## orthorhombic aluminum gallium phosphide Al₂GaP₃ [Cmc2₁]
PET-OMat-S (machine-learned potential) results
excess enthalpy over a mechanical mixture of P63mc GaP and P63mc AlP: 1.450 meV atom⁻¹